Formula  Symmetry  Case  Theory  Remark  Result
SnGa4S7  Pc, No. 7  biaxially strained by +2% in the (001) plane, cell otherwise fixed  MACE-MPA-0 (machine-learned potential)  -  E(ε) − E(0) 4.512 meV atom⁻¹; mean in-plane stress (negative in compression) 1.384 GPa
Cd5Zn2Se3Te4  R3m, No. 160  +1.12% shear, axes [1-100] and [11-20]  GGA-PBEsol  -  E(ε) − E(0) 0.227 meV atom⁻¹; stress in shear 0.215 GPa
Ag3PS4  I-42m  -1% biaxial strain in the (001) plane  SCAN+rVV10  -  E(ε) − E(0) 0.584 meV atom⁻¹; mean in-plane stress (negative in compression) -0.395 GPa
ilmenite-type CaSnO3  -  +1.5% shear, axes [0001] and [1-100]  r²SCAN  -  E(ε) − E(0) 0.574 meV atom⁻¹; stress in shear 0.906 GPa
Ba3Sc4O9  R-3, No. 148  biaxial ε∥ = -1%, (0001) plane  rigid-ion Morse (force field)  -  E(ε) − E(0) 2.746 meV atom⁻¹; mean in-plane stress (negative in compression) -3.064 GPa
In6TeSe2S3  P3m1, No. 156  -3% strain along the [11-20] axis, no transverse cell relaxation  r2SCAN+D3(BJ)  -  E(ε) − E(0) 6.489 meV atom⁻¹; uniaxial stress (tension positive) -2.418 GPa
In2Ga5P6Sb  R3m, No. 160  biaxial ε∥ = +2.25%, (0001) plane  GGA-PBEsol  -  E(ε) − E(0) 10.02 meV atom⁻¹; mean in-plane stress (negative in compression) 3.154 GPa
Ca2Ni6SnC  R-3m, No. 166  biaxial ε∥ = +1.2%, (0001) plane  SevenNet-0 (machine-learned potential)  -  E(ε) − E(0) 1.384 meV atom⁻¹; mean in-plane stress (negative in compression) 1.169 GPa
ilmenite-type ZnTiO3  R-3  +1% uniaxial strain along [0001]  PET-OMat-S (machine-learned potential)  -  E(ε) − E(0) 0.611 meV atom⁻¹; uniaxial stress (tension positive) 1.819 GPa
LaYSbBi  R3m, No. 160  uniaxial [11-20] strain of +1%  PET-MAD-S 1.6 (machine-learned potential)  -  E(ε) − E(0) 0.476 meV atom⁻¹; uniaxial stress (tension positive) 0.492 GPa
La2CuIrAs2O2  P-4m2, No. 115  biaxial ε∥ = -1.5%, (001) plane  MACE-MPA-0 (machine-learned potential)  -  E(ε) − E(0) 3.307 meV atom⁻¹; mean in-plane stress (negative in compression) -1.949 GPa
In2Ga2GeO8  C2/m, No. 12  biaxial ε∥ = -3%, (001) plane  MACE-MPA-0 (machine-learned potential)  -  E(ε) − E(0) 18.17 meV atom⁻¹; mean in-plane stress (negative in compression) -7.460 GPa
Mg6TiO8  Fm-3m  +1% uniaxial strain along [001]  rigid-ion Morse (force field)  -  E(ε) − E(0) 0.533 meV atom⁻¹; uniaxial stress (tension positive) 1.632 GPa
Cu5AuAg2In6Sn2  Fmm2  +2.4% biaxial strain in the (010) plane, other dimensions held  PET-OMAD-S (machine-learned potential)  -  E(ε) − E(0) 10.57 meV atom⁻¹; mean in-plane stress (negative in compression) 3.517 GPa
BeZn2Se2Te  P3m1  +2.25% biaxial strain in the (10-10) plane, other dimensions held  PET-OMAD-S+D3(BJ) (machine-learned potential)  -  E(ε) − E(0) 10.18 meV atom⁻¹; mean in-plane stress (negative in compression) 3.199 GPa
VRh  P4/mmm, No. 123  uniaxial [100] strain of -1%  PET-OMat-S (machine-learned potential)  -  E(ε) − E(0) 1.341 meV atom⁻¹; uniaxial stress (tension positive) -3.106 GPa
InBi  P4/nmm, No. 129  biaxial ε∥ = +0.8%, (110) plane  PET-MAD-S 1.6 (machine-learned potential)  doubtful: it relaxed to a cell whose proportions differ from the given one's by over 8%  E(ε) − E(0) 0.284 meV atom⁻¹; mean in-plane stress (negative in compression) 0.203 GPa
As2Se3  C2/m, No. 12  +2% strain along the [010] axis, no transverse cell relaxation  r2SCAN+D3(BJ)  -  E(ε) − E(0) 3.120 meV atom⁻¹; uniaxial stress (tension positive) 2.113 GPa
Pd2CuGa  P4/mmm, No. 123  biaxial ε∥ = +0.8%, (001) plane  PET-OMat-S (machine-learned potential)  -  E(ε) − E(0) 0.782 meV atom⁻¹; mean in-plane stress (negative in compression) 1.073 GPa
γ-MoC  P-6m2, No. 187  uniaxial [1-100] strain of -1%  MACE-MPA-0 (machine-learned potential)  -  E(ε) − E(0) 1.341 meV atom⁻¹; uniaxial stress (tension positive) -4.195 GPa
Y6NiGe2  P-62m, No. 189  biaxial ε∥ = +1%, (10-10) plane  PET-OMAD-S (machine-learned potential)  -  E(ε) − E(0) 1.372 meV atom⁻¹; mean in-plane stress (negative in compression) 0.897 GPa
MgPd4Ag4  I4/mmm  +3% biaxial strain in the (110) plane, other dimensions held  MACE-MPA-0 (machine-learned potential)  -  E(ε) − E(0) 18.68 meV atom⁻¹; mean in-plane stress (negative in compression) 5.529 GPa
In2Ga3P4Sb  R3m, No. 160  uniaxial [11-20] strain of -1.5%  BEEF-vdW  -  E(ε) − E(0) 1.348 meV atom⁻¹; uniaxial stress (tension positive) -1.248 GPa
ordered Sc2Te0.5Se2.5  C2, No. 5  uniaxial [100] strain of +1.2%  PET-OMat-S (machine-learned potential)  -  E(ε) − E(0) 0.646 meV atom⁻¹; uniaxial stress (tension positive) 0.703 GPa